Computed values

compound; space group; case; theory; remark; calculated band gap [eV]; measured
tetragonal Ge5Si(100) surface; I-4m2, tetragonal; 8.1 Å film, hydrogen-capped; DFT (LDA); -; 0.90; -
monoclinic Ta2As3P(010) surface; Cm, monoclinic; 6.7 Å film; DFT (r2SCAN); -; 0.00; -
orthorhombic Ni3Pd2PtSi3(010) surface; Amm2, orthorhombic; 10.6 Å film; DFT-PBE; -; 0.00; -
monoclinic Al3Ga2As2Sb2P; Cm, monoclinic; -; hybrid DFT (HSE06); -; 1.09; -
corundum-type Ga2O3; -; -; PBE+D4; -; 2.74; band gap 5.1 eV (α, corundum)
tetragonal AlNaGe(100) surface; P4/nmm, tetragonal; 8.4 Å film; DFT (r2SCAN); doubtful: the gap is so narrow that the bands may be crossed or inverted; 0.14; -
rhombohedral GaInSSe; R3m, rhombohedral; two-dimensional crystal, 3 layers; hybrid DFT (HSE06); -; 1.76; -
TaAs; I41md; -; r2SCAN+rVV10; -; 0.00; -